Calculated properties

- a-HfO<sub>2</sub> slab with 6.7 surface OH per nm², tris(methylcyclopentadienyl)yttrium adsorbed on a full inhibitor layer of aniline (bound by aniline + OH* → C6H6N* + H2O; 4.2 per nm²), less one molecule per cell,, 1.19 nm² supercell: transition-state theory on r2SCAN+rVV10 (remark: not checked against measurements; one patch of a glass that a learned potential made; with estimated vibrations) Arrhenius E<sub>des</sub> for intact molecular desorption at 250 °C 0.87 eV, log10 A (s⁻¹), molecular desorption, 250 °C 18.2, log10 of the first-order rate constant for molecular desorption in s⁻¹ at 150 °C 7.8, log10 of the first-order rate constant for molecular desorption in s⁻¹ at 250 °C 9.8, log10 of the first-order rate constant for molecular desorption in s⁻¹ at 350 °C 11.1